DFT results

GaPBr (space group R-3m) by r2SCAN+rVV10 -> in-plane (ab) electron effective mass 0.16 mₑ
WTbN3 (space group P21/m) by DFT-r2SCAN -> electron m* (∥ b) 0.82 mₑ, electron effective mass m_e* at 16° to [101] 0.91 mₑ, electron effective mass m_e* at 5° to [10−1] 1.4 mₑ
C12H17NO4 (space group P-1) by r2SCAN+rVV10 -> electron effective mass m_e* at 19° to [110] 4.4 mₑ, electron effective mass m_e* at 15° to [1−10] 12 mₑ, m_e* at 4° from the ab-plane normal 46 mₑ
C4H5O3F3 (space group P-1) by r2SCAN+rVV10 -> electron effective mass m_e* at 9° to [101] 5.9 mₑ, electron effective mass m_e* at 17° to [10−1] 20 mₑ
V3Fe2CuO12 (space group P-1) by r2SCAN+U -> effective electron mass at 18° to the a direction 22 mₑ, electron effective mass m_e* at 16° to [111] 49 mₑ
ordered Ba0.5Sr0.5AgH3 (space group C2/c) by DFT-r2SCAN -> electron m* (∥ b) 0.39 mₑ, electron effective mass m_e* at 18° to [101] 0.59 mₑ, electron effective mass m_e* at 2° to [10−1] 1.2 mₑ
SnLiCsS2 (space group C2/m) by r2SCAN+rVV10 -> electron m* (∥ b) 0.20 mₑ, effective electron mass at 11° to the a direction 0.90 mₑ, m_e* at 11° from the ab-plane normal 1.8 mₑ
cesium neptunate (Cs2NpO4) (space group I4/mmm) by DFT-r2SCAN -> in-plane (ab) electron effective mass 1.5 mₑ
AgCO3 (space group C2/c) by DFT-r2SCAN -> electron m* (∥ b) 4.7 mₑ, m_e* at 8° from the ab-plane normal 11 mₑ, effective electron mass at 8° to the a direction 19 mₑ
AgYSrTeSe2 (space group Cmcm) by r2SCAN+rVV10 -> electron effective mass along [100] 0.37 mₑ, effective mass of electrons along the crystallographic c axis 1.3 mₑ, electron m* (∥ b) 2.2 mₑ
CrCuNaCl6 (space group C2) by r2SCAN+U -> electron m* (∥ b) 8.1 mₑ
MnPb2Cl6 (space group P42/mnm) by r2SCAN+U+rVV10 -> in-plane (ab) electron effective mass 2.6 mₑ, effective mass of electrons along the crystallographic c axis 0.94 mₑ
Tb2SrS4 (space group Pnma) by DFT-r2SCAN -> electron m* (∥ b) 0.33 mₑ, effective mass of electrons along the crystallographic c axis 0.68 mₑ, electron effective mass along [100] 1.1 mₑ
GaAsSeS3 (space group P1) by r2SCAN+rVV10 -> m_e* at 19° from the ab-plane normal 0.59 mₑ, effective electron mass at 12° to the a direction 0.76 mₑ, effective mass of electrons at an angle of 17° to the crystallographic b axis 0.86 mₑ
KAg2CrCl6 (space group R3) by r2SCAN+U+rVV10 -> in-plane (ab) electron effective mass 8.7 mₑ, effective mass of electrons along the crystallographic c axis 27 mₑ
VNb4MgO12 (space group P1) by r2SCAN+U -> electron effective mass m_e* at 14° to [011] 1.4 mₑ, m_n* at 7° to the bc-plane normal 2.9 mₑ, conduction-band effective mass 22° off the ac-plane normal 3.8 mₑ
ThCaK2F8 (space group I-4m2) by DFT-r2SCAN -> in-plane (ab) electron effective mass 8.3 mₑ, effective mass of electrons along the crystallographic c axis 13 mₑ
CaMn2As2 (space group P-3m1) by DFT-r2SCAN -> in-plane (ab) electron effective mass 0.98 mₑ, effective mass of electrons along the crystallographic c axis 1.1 mₑ
C10H10N4 (space group P21212) by r2SCAN+rVV10 -> effective mass of electrons along the crystallographic c axis 3.4 mₑ, electron effective mass along [100] 14 mₑ, electron m* (∥ b) 16 mₑ
ZnMg2N2 (space group I4/mmm) by DFT-r2SCAN -> in-plane (ab) electron effective mass 0.46 mₑ, effective mass of electrons along the crystallographic c axis 0.41 mₑ
NpKCl6 (space group R-3) by r2SCAN+rVV10 -> in-plane (ab) electron effective mass 11 mₑ, effective mass of electrons along the crystallographic c axis 6.7 mₑ
Fe7O20P4 (space group P-1) by r2SCAN+U -> electron effective mass m_e* at 2° to [11−1] 0.97 mₑ, electron effective mass m_e* at 18° to [011] 26 mₑ
Tl3Pr2NdTe6 (space group C2/m) by r2SCAN+rVV10 -> electron effective mass along [100] 0.40 mₑ, electron m* (∥ b) 0.40 mₑ, effective electron mass along c* 3.0 mₑ
AgY2NaS4 (space group Imma) by DFT-r2SCAN -> electron m* (∥ b) 0.61 mₑ, electron effective mass along [100] 0.64 mₑ, effective mass of electrons along the crystallographic c axis 0.75 mₑ